DFT results

With r2SCAN meta-GGA, we obtain for orthorhombic Ba8Hf3Ta4O24 in No. 65 a net magnetization of 0.00 Bohr magnetons per atom. With r2SCAN meta-GGA, we obtain for orthorhombic Hf2Mo2SiO12 in No. 60 a net magnetization of 0.00 Bohr magnetons per atom. Calculations on La2O2(O2) in C2/m with r2SCAN meta-GGA yield a net magnetization of 0.00 Bohr magnetons per atom. With r2SCAN meta-GGA, we obtain for Cs2Ni3PdTe4 in C222 (remark: the magnetic order is undecided) a net magnetization of 0.31 Bohr magnetons per atom. Calculations on tetragonal NaSr4O4F in No. 87 with DFT (PBEsol) yield a net magnetization of 0.00 Bohr magnetons per atom. Calculations on rhombohedral BiScS3 in No. 161 with r2SCAN meta-GGA yield a net magnetization of 0.00 Bohr magnetons per atom. Calculations on Ni2PtIrO8 in Cmm2 with HSE06 hybrid DFT (remark: the magnetic order is undecided) yield a net magnetization of 0.00 Bohr magnetons per atom. With r2SCAN meta-GGA, we obtain for Ti3SiB5 in Cmcm a net magnetization of 0.00 Bohr magnetons per atom. Calculations on hexagonal Re16C5N3 in No. 187 with r2SCAN meta-GGA yield a net magnetization of 0.00 Bohr magnetons per atom. With r2SCAN+rVV10, we obtain for Sc3Te4 in R-3m a net magnetization of 0.00 Bohr magnetons per atom. Calculations on hexagonal ScPt3 in No. 194 with r2SCAN meta-GGA yield a net magnetization of 0.00 Bohr magnetons per atom. With r2SCAN meta-GGA, we obtain for hexagonal Zr2SbN2 in No. 194 a net magnetization of 0.00 Bohr magnetons per atom. Calculations on tetragonal MgAs2 in No. 98 with r2SCAN meta-GGA yield a net magnetization of 0.00 Bohr magnetons per atom. When CoPt (L1_0, P4/mmm) is measured, the saturation moment per atom is 0.95 μB (sample only partially ordered, neutron diffraction). With r2SCAN meta-GGA, we obtain for tetragonal CoPt in No. 129 a net magnetization of 1.15 Bohr magnetons per atom. With r2SCAN meta-GGA, we obtain for orthorhombic TiTa2CO2 in No. 38 a net magnetization of 0.00 Bohr magnetons per atom. Calculations on orthorhombic SiSF2 in No. 38 with r2SCAN+rVV10 yield a net magnetization of 0.00 Bohr magnetons per atom. With r2SCAN meta-GGA, we obtain for MgIr3B4 in Cmcm a net magnetization of 0.00 Bohr magnetons per atom. Calculations on monoclinic Tl4ScIn3S8 in No. 9 with r2SCAN meta-GGA yield a net magnetization of 0.00 Bohr magnetons per atom. With r2SCAN meta-GGA, we obtain for hexagonal Ba2Ir3O9 in No. 190 (remark: the magnetic order is undecided) a net magnetization of 0.07 Bohr magnetons per atom. With r2SCAN meta-GGA, we obtain for Ti6AlSnO in Pmn21 a net magnetization of 0.00 Bohr magnetons per atom. Calculations on monoclinic K3SrCaY3Mn4O16 in No. 8 with r2SCAN meta-GGA yield a net magnetization of 0.21 Bohr magnetons per atom. With r2SCAN+rVV10, we obtain for orthorhombic Na9TlCl10 in No. 65 a net magnetization of 0.00 Bohr magnetons per atom. Calculations on orthorhombic NaCuHgHfO4 in No. 57 with HSE06 hybrid DFT yield a net magnetization of 0.00 Bohr magnetons per atom. With r2SCAN meta-GGA, we obtain for monoclinic CuAu5In in No. 11 a net magnetization of 0.00 Bohr magnetons per atom. Calculations on YSc2 in P6/mmm with r2SCAN meta-GGA yield a net magnetization of 0.00 Bohr magnetons per atom. Calculations on hexagonal Lu2Ni2Br in No. 194 with r2SCAN meta-GGA yield a net magnetization of 0.00 Bohr magnetons per atom. With r2SCAN+rVV10, we obtain for La3Pt3Bi4 in I-43d a net magnetization of 0.00 Bohr magnetons per atom. Calculations on LiZr2N3 in P-3m1 with r2SCANh yield a net magnetization of 0.00 Bohr magnetons per atom. With r2SCAN meta-GGA, we obtain for hexagonal La3Ge5 in No. 190 a net magnetization of 0.00 Bohr magnetons per atom. With r2SCAN meta-GGA, we obtain for tetragonal HfGeAs in No. 129 a net magnetization of 0.00 Bohr magnetons per atom. Calculations on rhombohedral Ge3As2Te6 in No. 160 with rev-vdW-DF2 yield a net magnetization of 0.00 Bohr magnetons per atom. With r2SCAN meta-GGA, we obtain for rhombohedral Cu3Zr8N8S6 in No. 166 a net magnetization of 0.00 Bohr magnetons per atom.